DFT results

Calculations on hexagonal ScV2N2I (P-6m2, hexagonal) with TPSS (remark: doubtful: it includes the strain energy of another functional's geometry) yield an energy of formation of -0.7 eV/atom. With PET-OMAD-S (machine-learned potential), we obtain for tetragonal Li2PbGa intermetallic (P4/mmm, tetragonal) an energy of formation of -0.2 eV/atom. With DFT-PBEsol, we obtain for monoclinic CaHfPd7Hg3 intermetallic (Pm, monoclinic) an energy of formation of -0.4 eV/atom. Calculations on rhombohedral Ti4VCN4 (R3m, rhombohedral) with PET-OMat-S (machine-learned potential) yield an energy of formation of -1.5 eV/atom. Calculations on TiNi2Cu (Fm-3m) with DFT-PBEsol yield an energy of formation of -0.3 eV/atom. Calculations on hexagonal sodium gold telluride (NaAuTe) (P63/mmc, hexagonal) with optB88-vdW yield an energy of formation of -0.5 eV/atom. Calculations on hexagonal cesium magnesium bromide (CsMgBr3) (P63/mmc, hexagonal) with DFT-PBEsol yield an energy of formation of -1.8 eV/atom. Calculations on monoclinic hafnium titanium niobium nitride (Hf2Ti3NbN6) (Cm, monoclinic) with DFT-PBEsol yield an energy of formation of -1.8 eV/atom. With PBE+U, we obtain for orthorhombic vanadium titanium oxide (V2Ti2O7) (Ima2, orthorhombic) an energy of formation of -2.8 eV/atom. Calculations on cubic Ag4Br3Cl (Pm-3m, cubic) with PBEsol+D3 yield an energy of formation of -0.5 eV/atom. With PET-MAD-S 1.6 (machine-learned potential), we obtain for rhombohedral bismuth antimonide (BiSb) (R3m, rhombohedral) an energy of formation of 0.0 eV/atom. With SevenNet-l3i5 (machine-learned potential), we obtain for orthorhombic Pd4GeSi (Pmc21, orthorhombic) an energy of formation of -0.6 eV/atom. With PBE+D3(BJ), we obtain for Cs2HgTe (Fm-3m) an energy of formation of -0.8 eV/atom. With SevenNet-0 (machine-learned potential), we obtain for Pb3ZrSn2O9 (Cmmm) an energy of formation of -1.8 eV/atom. With DFT (LDA), we obtain for O3-NiO2 an energy of formation of -0.9 eV/atom. With DFT (LDA), we obtain for TaNbO5 (Pmn21) (remark: doubtful: it includes the strain energy of another functional's geometry) an energy of formation of -3.1 eV/atom. With DFT-PBEsol, we obtain for orthorhombic Au2PbPAs (Amm2, orthorhombic) an energy of formation of 0.1 eV/atom. Calculations on rhombohedral aluminum niobium carbide (AlNbC2) (R-3m, rhombohedral) with SCAN (remark: doubtful: it includes the strain energy of another functional's geometry) yield an energy of formation of -0.2 eV/atom. Calculations on cubic cesium indium aluminum hydride (Cs2InAlH6) (Fm-3m, cubic) with revPBE yield an energy of formation of 0.0 eV/atom. Calculations on Ta3Te4 (C2/m) with r2SCAN+SOC (remark: doubtful: it includes the strain energy of another functional's geometry) yield an energy of formation of -0.3 eV/atom. With DFT-r2SCAN, we obtain for orthorhombic AgAuSn8 intermetallic (C222, orthorhombic) (remark: doubtful: it includes the strain energy of another functional's geometry) an energy of formation of 0.1 eV/atom. Calculations on tetragonal W6PdZn intermetallic (P4/mmm, tetragonal) with DFT-PBE yield an energy of formation of 0.2 eV/atom. Calculations on monoclinic Ta4Se7S (Cm, monoclinic) with PBE+D3(BJ) yield an energy of formation of -0.8 eV/atom. Calculations on CuInW2O8 (P2) with DFT-PBE yield an energy of formation of -1.8 eV/atom.